Formula, Case, Method, Remark, Result
Y at the Σ5 (001) twist grain boundary in fcc Cu, "substituting on the most open Cu site, one solute atom per 0.64 nm²", r²SCAN, this method missed its lab check, segregation energy from a substitutional site in bulk Cu (negative if bound) -1.32 eV
fluorine at the coincidence interface joining Cu(111) to a graphene bilayer, "one solute atom per 0.66 nm², matched at 12:13 surface cells, rotated by 16.1°, graphene strained by -1.5% and -1.5%", RPBE+D4, "not checked against measurements; an idealized interface, with no sites tried inside the graphene", segregation energy from a substitutional site in bulk Cu (negative if bound) (most stable site) -2.08 eV
Co at the coincidence interface of Cu(111) with two sheets of 2H-MoS2, "solute replacing the most open Cu atom, one per 1.04 nm², 19:12 surface-cell coincidence, 6.6° rotation, strain on MoS2 -0.2% and -0.2%", r2SCAN+rVV10, "not checked against measurements; an idealized interface, with no sites tried inside the MoS2; the solute relaxes over 1 Å off that site", segregation energy from a substitutional site in bulk Cu (negative if bound) -0.04 eV
"Zn-segregated Cu(111)/wz-AlN(0001) coincidence interface, Al-terminated", "one impurity atom per 0.72 nm², near-coincidence match of 13:9 surface cells, in-plane rotation 13.9°, misfit accommodated by straining AlN -2.2% and -2.2%", GGA-PBEsol, "not checked against measurements; an idealized interface, with no sites tried inside the AlN", segregation energy from a substitutional site in bulk Cu (negative if bound) (most stable site) -0.01 eV
interfacial Ti in a coherent heterostructure of Cu(111) and two h-BN layers, "solute replacing the most open Cu atom, one per 0.66 nm², 1:1 surface-cell coincidence, 0° rotation, strain on BN 0.7% and 0.7%", r2SCAN+rVV10, "not checked against measurements; an idealized interface, with no sites tried inside the BN", segregation energy from a substitutional site in bulk Cu (negative if bound) 0.06 eV
Ag at the coincidence interface of Cu(111) with W(110), "substituting on the most open Cu site, one solute atom per 1.11 nm², matched at 10:8 surface cells, rotated by 5.3°, W strained by -0.3% and -2.3%", r²SCAN, "not checked against measurements; an idealized interface, with no sites tried inside the W", segregation energy from a substitutional site in bulk Cu (negative if bound) 0.11 eV
"P-segregated Cu(111)/3C-SiC(-1-1-1) coincidence interface, C-terminated", "on the most strongly compressed Cu site, 0.72 nm²/solute, 13:9 matched surface cells, rotated 13.9°, SiC strained by -1.4%/-1.4%", r²SCAN, "not checked against measurements; an idealized interface, with no sites tried inside the SiC", segregation energy from a substitutional site in bulk Cu (negative if bound) -0.86 eV
Ar at the coincidence interface of Cu(111) with N-terminated TiN(111), "substituting on the most open Cu site, one solute atom per 0.66 nm², matched at 4:3 surface cells, rotated by 30°, TiN strained by -2.4% and -2.4%", r²SCAN, "not checked against measurements; an idealized interface, with no sites tried inside the TiN", segregation energy from a substitutional site in bulk Cu (negative if bound) 0.27 eV
"interfacial Hf in the Cu(111)/Ta-TaN(0001) coincidence interface (Ta-terminated TaN, WC structure type)", "one impurity atom per 0.66 nm², near-coincidence match of 4:3 surface cells, in-plane rotation 30°, misfit accommodated by straining TaN -0.6% and -0.6%", GGA-PBEsol, "not checked against measurements; an idealized interface, with no sites tried inside the TaN", segregation energy from a substitutional site in bulk Cu (negative if bound) (most stable site) -0.09 eV